TiTaRe₂ (Fm3̄m) by r²SCAN, fully quasi-harmonic => r2SCAN full-QHA average linear CTE at room temperature 5.2 10⁻⁶/K
TiW3 (Fm-3m) by r²SCAN, fully quasi-harmonic => r2SCAN full-QHA average linear CTE at room temperature 5.4 10⁻⁶/K
AlB2-type ZrB₂ by r²SCAN, fully quasi-harmonic => r2SCAN full-QHA average linear CTE at room temperature 5.1 10⁻⁶/K [experiment: linear thermal expansion coefficient 6.8 10⁻⁶/K (hexagonal, 298 to 1273 K)]
PrNi₂Ge₂ (I4/mmm) by r²SCAN => r2SCAN full-QHA average linear CTE at room temperature 13.4 10⁻⁶/K, fraction of the positive contribution to thermal expansion canceled by modes with negative Grüneisen parameters at room temperature (r2SCAN) 0.0 %
TaRe (Pm3̄m) by r²SCAN, fully quasi-harmonic => r2SCAN full-QHA average linear CTE at room temperature 4.7 10⁻⁶/K
AuAl₉ (Cmcm) by r²SCAN => r2SCAN full-QHA average linear CTE at room temperature 16.9 10⁻⁶/K, r²SCAN percentage of the remaining modes' thermal expansion offset at room temperature by modes that stiffen with increasing volume 0.0 %
La₂Ir₃Al₉ (Cmcm) by r²SCAN => r2SCAN full-QHA average linear CTE at room temperature 9.3 10⁻⁶/K, fraction of the positive contribution to thermal expansion canceled by modes with negative Grüneisen parameters at room temperature (r2SCAN) 0.0 %
Rb₄OBr₂ (I4/mmm) by r²SCAN => r2SCAN full-QHA average linear CTE at room temperature 64.8 10⁻⁶/K, r²SCAN percentage of the remaining modes' thermal expansion offset at room temperature by modes that stiffen with increasing volume 0.0 %, adiabatic temperature rise per unit pressure at room temperature from r2SCAN 33.5 K/GPa
YNiSb (F4̄3m) by r²SCAN => r2SCAN full-QHA average linear CTE at room temperature 11.8 10⁻⁶/K, r²SCAN percentage of the remaining modes' thermal expansion offset at room temperature by modes that stiffen with increasing volume 0.0 %
LuCrB4 (Pbam) by r²SCAN => r2SCAN full-QHA average linear CTE at room temperature 6.0 10⁻⁶/K, fraction of the positive contribution to thermal expansion canceled by modes with negative Grüneisen parameters at room temperature (r2SCAN) 0.0 %
Sr2TiNbO6 (I4/m) by r²SCAN, fully quasi-harmonic => r2SCAN full-QHA average linear CTE at room temperature 10.0 10⁻⁶/K
SrCaTl₆ (P4/mmm) by r²SCAN => r2SCAN full-QHA average linear CTE at room temperature 48.4 10⁻⁶/K, r²SCAN percentage of the remaining modes' thermal expansion offset at room temperature by modes that stiffen with increasing volume 0.0 %
Tm₂Ir₉B₆ (P6/mmm) by r²SCAN => r2SCAN full-QHA average linear CTE at room temperature 6.6 10⁻⁶/K, fraction of the positive contribution to thermal expansion canceled by modes with negative Grüneisen parameters at room temperature (r2SCAN) 0.0 %
anti-Ruddlesden–Popper Ca₄As₂O by r²SCAN => r2SCAN full-QHA average linear CTE at room temperature 18.1 10⁻⁶/K, r²SCAN percentage of the remaining modes' thermal expansion offset at room temperature by modes that stiffen with increasing volume 0.0 %, adiabatic temperature rise per unit pressure at room temperature from r2SCAN 8.5 K/GPa
CuIn3P2S2 (P-4m2) by r²SCAN => r2SCAN full-QHA average linear CTE at room temperature 7.3 10⁻⁶/K, thermal expansion coefficient along the axis of lowest expansion at room temperature calculated with r2SCAN 5.4 10⁻⁶/K
DyPt₃Ga₂ (P6₃/mmc) by r²SCAN => r2SCAN full-QHA average linear CTE at room temperature 12.4 10⁻⁶/K, fraction of the positive contribution to thermal expansion canceled by modes with negative Grüneisen parameters at room temperature (r2SCAN) 0.0 %
Th2Os3Al9 (Cmcm) by r²SCAN => r2SCAN full-QHA average linear CTE at room temperature 8.3 10⁻⁶/K, fraction of the positive contribution to thermal expansion canceled by modes with negative Grüneisen parameters at room temperature (r2SCAN) 0.0 %
ZnAl₂S₄ (I4̄2m) by r²SCAN, fully quasi-harmonic => r2SCAN full-QHA average linear CTE at room temperature 6.8 10⁻⁶/K
Na₂ZnSiSe₄ (I4̄2m) by r²SCAN+rVV10, fully quasi-harmonic => r2SCAN full-QHA average linear CTE at room temperature 36.7 10⁻⁶/K
Sc₃AlN (Pm3̄m) by r²SCAN => r2SCAN full-QHA average linear CTE at room temperature 8.2 10⁻⁶/K, r²SCAN percentage of the remaining modes' thermal expansion offset at room temperature by modes that stiffen with increasing volume 0.0 %
BeAl2S4 (I-42m) by r²SCAN, fully quasi-harmonic => r2SCAN full-QHA average linear CTE at room temperature 5.8 10⁻⁶/K
TmPt₂B (P6₂22) by r²SCAN => r2SCAN full-QHA average linear CTE at room temperature 7.8 10⁻⁶/K, fraction of the positive contribution to thermal expansion canceled by modes with negative Grüneisen parameters at room temperature (r2SCAN) 0.0 %
CuAu-type CuInS₂ by r²SCAN => r2SCAN full-QHA average linear CTE at room temperature 9.7 10⁻⁶/K, fraction of the positive contribution to thermal expansion canceled by modes with negative Grüneisen parameters at room temperature (r2SCAN) 8 %, thermal expansion coefficient along the axis of lowest expansion at room temperature calculated with r2SCAN 8.6 10⁻⁶/K